compound; symmetry; functional; result; expt.
copper vanadium oxide Cu5V2O10; P21/c; r²SCAN+U; magnetic moment per atom 0.00 μB per atom; -
ZnBe3Te4; I-42m; r2SCAN meta-GGA; "shear elastic modulus 37 GPa; E-modulus 91 GPa"; -
intermetallic Nb5AlSn2(210); I4/mcm; r2SCAN meta-GGA; electron work function 3.89 eV; -
Al2SiTe; Pna21; r2SCAN meta-GGA; average volume per atom 26.4 A^3/atom; -
MoTeSe; P63mc; a learned potential, harmonic, on a structure that the potential relaxed and DFT didn't; "frequency of the softest zone-centre optic mode with a machine-learning interatomic potential (negative when imaginary) 27 1/cm; MLIP highest zone-center phonon frequency without the non-analytical correction 326 1/cm; minimum phonon frequency over cell-doubling q-points with a machine-learned interatomic potential (negative values denote imaginary frequencies) 19 1/cm; frequency of the most unstable phonon mode with a machine-learned interatomic potential (negative, or 0 if all modes are stable) 0 1/cm; phonon ω_max (MLIP) 326 1/cm; first moment of the normalised phonon DOS from a machine-learned potential 182 1/cm"; -
cuprite (cuprous oxide); -; HSE06 hybrid DFT; theoretical band gap 2.03 eV; band gap 2.1 eV (cuprite)
Sb4Sc5Te; Immm; r2SCAN meta-GGA; bulk modulus K 70 GPa; -
Bi4SnTe7; P-3m1; r²SCAN+rVV10; lattice contribution to the thermal conductivity at room temperature, maximized over direction (Boltzmann equation, r2SCAN functional) 1.64 W/mK; -
barium gallium germanide Ba3GaGe3; Imm2; r2SCAN meta-GGA; "relative spread of the superconducting gap Δk across the Fermi surface in r2SCAN 79 %; coherence length ξ of the defect-free superconductor calculated with the r2SCAN functional 174 nm; clean-limit London penetration depth 101 nm; r2SCAN-calculated λ × mean-squared phonon energy 70 meV²; Allen-Dynes logarithmic average frequency ωln calculated with the r2SCAN functional 7.9 meV"; -
ILaTe; Pmmn; r2SCAN meta-GGA; "shear elastic modulus 8 GPa; E-modulus 19 GPa"; -
ordered Hg0.2Cd0.8Te; I-4; DD-RSH-CAM with spin-orbit coupling; theoretical DD-RSH-CAM minimum direct gap minus fundamental gap 0.00 eV; -
InGeTe; R-3m; vdW-DF3-opt2; theoretical band gap 0.00 eV; -